First-principles data

Compound	Symmetry	System	Theory	Work function [eV]
orthorhombic Hf1 O4 W1 (010) surface	#65	10.5 Å thick film	r2SCAN	3.2
monoclinic Mo1 Si6 W2 (100) surface	#12	11.7 Å thick film	PBEsol	4.5
Au3Bi	Pmmn	(100) surface, 4.6 Å film	PBE	4.9
rhombohedral ordered PbSe₀.₅Te₀.₅ (112̄0) surface	#166	6.8 Å thick film	PBEsol	4.4
MoP	P-6m2	(11-20) surface, 9.6 Å film	PBEsol	4.6
hexagonal ordered Cd₀.₅Zn₀.₅ (112̄0) surface	#187	8.7 Å thick film	PW91	4.0
trigonal F1 Li2 (112̄0) surface	#164	7.2 Å thick film	r2SCAN	2.7
orthorhombic Hf2 N3 Nb1 (001) surface	#71	14.2 Å thick film	PBEsol	3.5
tetragonal Ba1 Ni1 S2 (100) surface	#129	6.5 Å thick film	PBEsol	4.0
hexagonal Hf1 Ti2 (112̄0) surface	#187	7.0 Å thick film	PW91	3.8
hexagonal Au3 Sc1 (0001) surface	#194	7.2 Å thick film	r2SCAN	4.3
monoclinic Mo1 Re1 S4	#12	two-dimensional (2D) nanosheet, 2-layer	rev-vdW-DF2	4.6
WTiIr2O8	Immm	(010) surface, 9.7 Å film	r2SCAN	5.6
cubic Cu2 In1 La1 (110) surface	#225	9.6 Å thick film	r2SCAN	3.0
PdPb2	I4/mcm	(101) surface, 11.1 Å film	PBE	4.0
B2 NiMn (110) surface	#221	10.1 Å thick film	vdW-DF2	4.4